First-principles data

When the reaction Hf(NMe2)4 → C8H23HfN4* + H* (by C-H scission; Hf(NMe2)4 = tetrakis(dimethylamido)hafnium) at a full inhibitor layer of methanesulfonic acid (bound by MeSO3H → CH3SO3* + ½ H2; 5.7 per nm²), less one molecule per cell, on bare Ru(0001) (1.57 nm² cell) is calculated with rev-vdW-DF2//r2SCAN+rVV10 (remark: not checked against measurements; the inhibitors move aside, over an unknown barrier), the ETS − E(separated reactants) is -0.32 eV, the ΔE‡ (from the adsorbed state) is 0.81 eV and the ΔE‡ shift of the TS level by the inhibitor (inhibited − uninhibited, best site on each) is 2.51 eV.
We ran PBEsol on rescaled r2SCAN geometries on a free-standing [110] NW (diameter 0.55 nm) of Al3Sc (space group Pm-3m) (8-atom Al6Sc2 repeat unit, axial transport at 300 K) (remark: not checked against measurements) and found that its ballistic conductance Gb is 3.98 G₀, its G_ballistic/A is 1.31 ×10¹⁵ S/m², its ratio of ballistic conductance per cross-sectional area to that of the bulk is 2.28 and its (σ/τ)/(σ/τ)_bulk at equal constant τ is 1.72.
When a pair made of Si-site B and Si-site P (BSi–PSi) in beta-N4Si3 (energetically preferred configuration in each charge state) is calculated with HSE06 (remark: the supercell may bias an open shell's anisotropy; not checked against measurements), the formation energy shift per percent of tensile biaxial (001) strain, q = +1, at EF = EV is 169 meV/%, the lowest slope of formation energy vs. tensile strain among defect orientations, uniaxial stress along [100], charge +1, Fermi level at the valence band maximum is 43 meV/% and the max ∂E_form/∂ε for [100] uniaxial stress, tension positive, maximum taken over orientations, charge state q = +1, εF = VBM is 57 meV/%.
When AlH(CH3)I adsorbed on the Al-terminated Al3Ti(110) surface is calculated with rev-vdW-DF2 (remark: this method missed its lab check), the adsorption energy ΔE_ads (exothermic negative) is -1.93 eV and the formation energy taking Al(s), CH4(g), HI(g) and H2(g) as the reference states is -1.83 eV.
When A15 Mo3Ge (space group Pm-3n) (r2SCAN structure) is calculated with HSE06 + Boltzmann transport with a constant relaxation time (remark: the same calculation in r2SCAN missed its lab check on Hall coefficients for a constant mean free path; the mean Hall coefficient's sign depends on the scattering that is assumed), the 295 K ordinary Hall coeff. (low field, − for electrons, + for holes) is 0.621 ×10⁻¹⁰ m³/C.
When a-InGaZnO (In:Ga:Zn = 10:1:1) with one O atom replaced by N (O site, original bond lengths 2.03 Å (Zn) and 2.13, 2.16, 2.37 Å (In)) is calculated with HSE06 (relaxed in HSE06) (remark: a learned potential made the glass; not checked against measurements, and a related check on crystals missed; one site in one model; includes a lasting rearrangement of the glass), the (+/0) CTL below the CBM is 0.27 eV, the (+/-) CTL above the VBM is 1.63 eV and the (+/0) CTL above the VBM is 1.84 eV.
We ran LDA on r2SCAN+rVV10 geometries on a free-standing (101) film of 8 cation layers cut from polar orthorhombic (Pca21) Hf0.5Zr0.5O2 (polar axis c, Hf and Zr in alternate planes, with 1 × (O replaced by NH) on each face per 37 Å² cell) (remark: not checked against measurements; includes the effect of the field from its faces' net charge) and found that its excess energy normalised to surface area, averaged over both sides, taking the crystal and free NH3 and H2O at 0 K as zero is 2.426 J/m^2, its excess energy over the bulk monoclinic (P21/c) polymorph and free NH3 and H2O molecules at 0 K is 740.0 meV per cation and its E_sub per O replaced by NH (referenced to the clean slab, NH3 consumed, H2O formed, negative if favored) is 0.851 eV.
We ran transition-state theory on HSE06-D3(BJ)//r2SCAN+rVV10 on the reaction SiH3CH3(g) → SiH2CH3* + H* (dissociative adsorption) at the two atoms of one dimer (bare Si and bare Si) on adsorbate-free Si(001)-2×1 with one C atom on the nearest crystallographically similar top site not bonded to the site (2.36 nm² surface cell) (remark: r2SCAN+rVV10 missed its lab check on barriers) and found that its log10 r (r in s⁻¹ per free site), from the gas phase at 1 Torr and 400 °C is 4.2, its log10 r (r in s⁻¹ per free site), from the gas phase at 1 Torr and 600 °C is 3.7, its log10 r (r in s⁻¹ per free site), from the gas phase at 1 Torr and 800 °C is 3.4, its log10 r (r in s⁻¹ per free site), from the gas phase at 1 Torr and 1000 °C is 3.3, its log10 of the rate constant in s⁻¹ from the adsorbed state at 400 °C is 10.4 and its log10 of the rate constant in s⁻¹ from the adsorbed state at 600 °C is 10.8.